Computed values

high-temperature tetragonal niobium oxide phosphate, temperature: 600; Boltzmann equation in PBEsol; mean lattice thermal conductivity at 600 K by the Boltzmann equation in PBEsol 5.82 W/(m K); lattice thermal conductivity in its worst direction at 600 K by the Boltzmann equation in PBEsol 5.02 W/(m K); ratio of the best direction's lattice thermal conductivity to the worst's at 600 K by the Boltzmann equation in PBEsol 1.24; mean width of the phonons, as a share of their frequency, at 600 K by the Boltzmann equation in PBEsol 3.2 %; share of the lattice thermal conductivity that is tunnelling between modes at 600 K by the Boltzmann equation in PBEsol 8 %